Calculated properties

[a thermal average over PBEsol's bands (fitted to HSE06's, with spin-orbit coupling)] CdBe5Se6 in R3: m*h,cond (HSE06 bands) = 0.658 m0
[a thermal average over PBEsol's bands (fitted to HSE06's)] hexagonal WS₂ (tungsten disulphide) in P6₃/mmc, carriers: holes: m*h,cond (HSE06 bands) = 0.547 m0
[a thermal average over PBEsol's bands (fitted to HSE06's)] monoclinic As₄S₅ (tetraarsenic pentasulfide) in P2₁/m: m*h,cond (HSE06 bands) = 1.870 m0
[a thermal average over PBEsol's bands (fitted to HSE06's)] RuSi2 in Cmce: m*h,cond (HSE06 bands) = 0.203 m0
[a thermal average over PBEsol's bands (fitted to HSE06's, with spin-orbit coupling)] orthorhombic Al1 Ga4 In1 N6 in Pmm2, carriers: holes: m*h,cond (HSE06 bands) = 0.771 m0
[a thermal average over PBEsol's bands (fitted to HSE06's, with spin-orbit coupling)] chalcopyrite copper aluminum telluride: m*h,cond (HSE06 bands) = 0.509 m0
[a thermal average over PBEsol's bands (fitted to HSE06's, with spin-orbit coupling)] LiNbRhIn in F-43m, carriers: holes: m*h,cond (HSE06 bands) = 0.377 m0
[a thermal average over PBEsol's bands (fitted to HSE06's, with spin-orbit coupling)] NbCoSn half-Heusler, carriers: holes: m*h,cond (HSE06 bands) = 0.934 m0